With PBEsol, we obtain for a neutral Li interstitial in HfZrO4 (space group P-4m2) (24-atom cell, from the pure elements) a formation energy of 1.71 eV.